Simulation summary

- amorphous oxide with a metal composition of In:Ga:Zn = 2:1:1, Ga atom (neighbours O at 1.81, 1.84 and 1.92 Å; H at 1.57 Å; nearest metal Zn at 3.03 Å; 1.57 Å from the defect) at an O vacancy with one H 2.4 Å away (charge 0; as H on metal; the missing O was bonded to 1 In and 2 Ga; the metals nearest to the vacant site are In at 1.8 Å, In at 2.4 Å, Ga at 2.6 Å, Zn at 3.0 Å and Ga at 3.5 Å): HSE06 on r2SCAN geometries (remark: not checked against measurements; a learned potential made the glass; this method's Ga and In couplings were 30 to 70% too small in two measured radicals; the isotropic part lacks core polarization; this form is never the stable one in HSE06) a_iso for ⁶⁹Ga 31.8 MHz, smallest-magnitude principal value of the ⁶⁹Ga hyperfine tensor 27.5 MHz, ⁶⁹Ga hyperfine coupling Ayy (intermediate-magnitude principal value) 28.1 MHz, largest-magnitude principal value of the ⁶⁹Ga hyperfine tensor 39.9 MHz
- amorphous In-Ga oxide (In:Ga = 1:2), Ga atom (neighbours O at 1.81, 1.88 and 2.11 Å; H at 1.63 Å; nearest metal Ga at 2.63 Å; 1.62 Å from the defect) at an O vacancy holding one H (charge 0; as H on metal; the missing O was bonded to 3 Ga; nearest metals Ga at 1.6 Å, Ga at 1.9 Å, Ga at 2.3 Å, In at 3.3 Å and In at 3.7 Å): r2SCAN meta-GGA (remark: not checked against measurements; a learned potential made the glass; it may ionize in a larger cell; this method's Ga and In couplings were 30 to 70% too small in two measured radicals; the isotropic part lacks core polarization; this form is never the stable one in HSE06) a_iso for ⁶⁹Ga 237 MHz, smallest-magnitude principal value of the ⁶⁹Ga hyperfine tensor 202 MHz, ⁶⁹Ga hyperfine coupling Ayy (intermediate-magnitude principal value) 206 MHz, largest-magnitude principal value of the ⁶⁹Ga hyperfine tensor 303 MHz
- amorphous oxide with a metal composition of In:Ga:Zn = 1:4:1, Ga atom (neighbours O at 1.86, 1.86, 1.88 and 1.90 Å; nearest metal Ga at 2.90 Å; 3.8 Å from the defect) at an O vacancy (charge +1; the missing O was bonded to 2 Ga and 1 Zn; nearest metals Ga at 1.7 Å, Zn at 1.7 Å, Ga at 2.9 Å, Ga at 3.1 Å and Ga at 3.3 Å): r2SCAN meta-GGA (remark: not checked against measurements; a learned potential made the glass; this method's Ga and In couplings were 30 to 70% too small in two measured radicals; the isotropic part lacks core polarization; this form is never the stable one in HSE06) a_iso for ⁶⁹Ga 59.3 MHz, smallest-magnitude principal value of the ⁶⁹Ga hyperfine tensor 56.3 MHz, ⁶⁹Ga hyperfine coupling Ayy (intermediate-magnitude principal value) 57.8 MHz, largest-magnitude principal value of the ⁶⁹Ga hyperfine tensor 63.9 MHz
- non-crystalline Ga-Zn oxide of metal composition Ga:Zn = 5:1, Ga atom (neighbours O at 1.81, 1.87 and 1.93 Å; nearest metal Ga at 2.97 Å; 1.5 Å from the defect) with the most spin in its sphere at an O vacancy (charge +1; the missing O was bonded to 3 Ga; nearest metals Ga at 1.5 Å, Ga at 1.7 Å, Ga at 3.0 Å, Ga at 3.2 Å and Ga at 3.6 Å): HSE06 on r2SCAN geometries (remark: not checked against measurements; a learned potential made the glass; this method's Ga and In couplings were 30 to 70% too small in two measured radicals; the isotropic part lacks core polarization; this form is never the stable one in HSE06) a_iso for ⁶⁹Ga 1069 MHz, smallest-magnitude principal value of the ⁶⁹Ga hyperfine tensor 1010 MHz, ⁶⁹Ga hyperfine coupling Ayy (intermediate-magnitude principal value) 1017 MHz, largest-magnitude principal value of the ⁶⁹Ga hyperfine tensor 1181 MHz
- non-crystalline InGaZnO4, Ga atom (neighbours O at 1.83, 1.89 and 1.94 Å; nearest metal Zn at 2.87 Å; 1.92 Å from the defect) with the most spin in its sphere at an O vacancy holding one H (charge 0; as H on metal; the missing O was bonded to 1 Ga and 2 Zn; nearest metals Ga at 1.9 Å, Zn at 1.9 Å, Zn at 2.2 Å, Zn at 3.4 Å and Ga at 3.8 Å): LAK on r2SCAN geometries (remark: not checked against measurements; a learned potential made the glass; it may ionize in a larger cell; the isotropic part lacks core polarization; this form is never the stable one in HSE06) a_iso for ⁶⁹Ga 3748 MHz, smallest-magnitude principal value of the ⁶⁹Ga hyperfine tensor 3677 MHz, ⁶⁹Ga hyperfine coupling Ayy (intermediate-magnitude principal value) 3680 MHz, largest-magnitude principal value of the ⁶⁹Ga hyperfine tensor 3888 MHz
- non-crystalline In-Ga oxide of metal composition In:Ga = 1:5, Ga atom (neighbours O at 1.90, 1.90, 1.91, 1.99 and 2.09 Å; nearest metal Ga at 2.92 Å; 4.23 Å from the defect) at an O vacancy holding one H (charge 0; as H on metal; the missing O was bonded to 4 Ga; nearest metals Ga at 1.9 Å, Ga at 2.1 Å, Ga at 2.5 Å, Ga at 2.5 Å and Ga at 2.6 Å): LAK on r2SCAN geometries (remark: not checked against measurements; a learned potential made the glass; it may ionize in a larger cell; the isotropic part lacks core polarization; this form is never the stable one in HSE06) a_iso for ⁶⁹Ga 191 MHz, smallest-magnitude principal value of the ⁶⁹Ga hyperfine tensor 187 MHz, ⁶⁹Ga hyperfine coupling Ayy (intermediate-magnitude principal value) 187 MHz, largest-magnitude principal value of the ⁶⁹Ga hyperfine tensor 200 MHz
- non-crystalline Ga-Zn oxide of metal composition Ga:Zn = 1:1, Ga atom (neighbours O at 1.81, 1.88, 1.92, 2.04 and 2.08 Å; nearest metal Ga at 2.88 Å; 4.88 Å from the defect) at an O vacancy (charge +1; the missing O was bonded to 2 Ga and 1 Zn; nearest metals Ga at 1.6 Å, Ga at 2.0 Å, Zn at 2.4 Å, Zn at 3.1 Å and Zn at 3.2 Å): LAK on r2SCAN geometries (remark: not checked against measurements; a learned potential made the glass; the isotropic part lacks core polarization; this form is never the stable one in HSE06) a_iso for ⁶⁹Ga 35.0 MHz, smallest-magnitude principal value of the ⁶⁹Ga hyperfine tensor 31.8 MHz, ⁶⁹Ga hyperfine coupling Ayy (intermediate-magnitude principal value) 32.3 MHz, largest-magnitude principal value of the ⁶⁹Ga hyperfine tensor 41.0 MHz
- amorphous oxide with a metal composition of In:Ga:Zn = 1:3:2, Ga atom (neighbours O at 1.80, 1.85, 1.98 and 2.07 Å; nearest metal Ga at 2.73 Å; 4.94 Å from the defect) at an O vacancy (charge +1; the missing O was bonded to 3 Ga; nearest metals Ga at 2.1 Å, Ga at 2.5 Å, Ga at 2.6 Å, Zn at 2.7 Å and Ga at 3.5 Å): HSE06 on r2SCAN geometries (remark: not checked against measurements; a learned potential made the glass; this method's Ga and In couplings were 30 to 70% too small in two measured radicals; the isotropic part lacks core polarization; this form is never the stable one in HSE06) a_iso for ⁶⁹Ga 496 MHz, smallest-magnitude principal value of the ⁶⁹Ga hyperfine tensor 456 MHz, ⁶⁹Ga hyperfine coupling Ayy (intermediate-magnitude principal value) 456 MHz, largest-magnitude principal value of the ⁶⁹Ga hyperfine tensor 577 MHz
- amorphous In-Ga-Zn oxide (In:Ga:Zn = 1:3:6), Ga atom (neighbours O at 1.81, 1.90 and 1.90 Å; nearest metal Ga at 2.93 Å; 2.23 Å from the defect) with the most spin in its sphere at an O vacancy holding one H (charge 0; as H on metal; the missing O was bonded to 1 Ga and 3 Zn; nearest metals Zn at 1.8 Å, Zn at 2.0 Å, Ga at 2.2 Å, Zn at 2.5 Å and Zn at 3.2 Å): r2SCAN meta-GGA (remark: not checked against measurements; a learned potential made the glass; this method's Ga and In couplings were 30 to 70% too small in two measured radicals; the isotropic part lacks core polarization; this form is never the stable one in HSE06) a_iso for ⁶⁹Ga 2234 MHz, smallest-magnitude principal value of the ⁶⁹Ga hyperfine tensor 2173 MHz, ⁶⁹Ga hyperfine coupling Ayy (intermediate-magnitude principal value) 2175 MHz, largest-magnitude principal value of the ⁶⁹Ga hyperfine tensor 2355 MHz
- amorphous oxide with a metal composition of In:Ga:Zn = 1:2:1, Ga atom (neighbours O at 1.83, 1.89 and 1.90 Å; H at 1.58 Å; nearest metal Zn at 3.04 Å; 1.58 Å from the defect) at an O vacancy holding one H (charge 0; as H on metal; the missing O was bonded to 2 Ga and 1 Zn; nearest metals Ga at 1.7 Å, Ga at 1.9 Å, Zn at 2.6 Å, Ga at 3.0 Å and Ga at 3.2 Å): HSE06 on r2SCAN geometries (remark: not checked against measurements; a learned potential made the glass; it may ionize in a larger cell; this method's Ga and In couplings were 30 to 70% too small in two measured radicals; the isotropic part lacks core polarization; this form is never the stable one in HSE06) a_iso for ⁶⁹Ga 585 MHz, smallest-magnitude principal value of the ⁶⁹Ga hyperfine tensor 566 MHz, ⁶⁹Ga hyperfine coupling Ayy (intermediate-magnitude principal value) 567 MHz, largest-magnitude principal value of the ⁶⁹Ga hyperfine tensor 624 MHz
- amorphous oxide with a metal composition of In:Ga:Zn = 1:1:2, Ga atom (neighbours O at 1.82, 1.83 and 1.84 Å; nearest metal Zn at 2.82 Å; 1.81 Å from the defect) with the most spin in its sphere at an O vacancy with one H 3.4 Å away (charge 0; as H on metal; the missing O was bonded to 1 Ga and 3 Zn; the metals nearest to the vacant site are Zn at 1.8 Å, Ga at 1.8 Å, Zn at 2.9 Å, Zn at 3.4 Å and Zn at 3.4 Å): HSE06 on r2SCAN geometries (remark: not checked against measurements; a learned potential made the glass; this method's Ga and In couplings were 30 to 70% too small in two measured radicals; the isotropic part lacks core polarization; this form is never the stable one in HSE06) a_iso for ⁶⁹Ga 981 MHz, smallest-magnitude principal value of the ⁶⁹Ga hyperfine tensor 919 MHz, ⁶⁹Ga hyperfine coupling Ayy (intermediate-magnitude principal value) 922 MHz, largest-magnitude principal value of the ⁶⁹Ga hyperfine tensor 1103 MHz
- non-crystalline Ga-Zn oxide of metal composition Ga:Zn = 2:1, Ga atom (neighbours O at 1.88, 1.91, 1.96, 2.01 and 2.04 Å; nearest metal Ga at 2.86 Å; 4.31 Å from the defect) at an O vacancy (charge +1; the missing O was bonded to 2 Ga and 1 Zn; nearest metals Ga at 1.8 Å, Zn at 1.9 Å, Ga at 2.2 Å, Ga at 2.7 Å and Zn at 3.3 Å): r2SCAN meta-GGA (remark: not checked against measurements; a learned potential made the glass; this method's Ga and In couplings were 30 to 70% too small in two measured radicals; the isotropic part lacks core polarization; this form is never the stable one in HSE06) a_iso for ⁶⁹Ga 99.0 MHz, smallest-magnitude principal value of the ⁶⁹Ga hyperfine tensor 95.0 MHz, ⁶⁹Ga hyperfine coupling Ayy (intermediate-magnitude principal value) 95.0 MHz, largest-magnitude principal value of the ⁶⁹Ga hyperfine tensor 105 MHz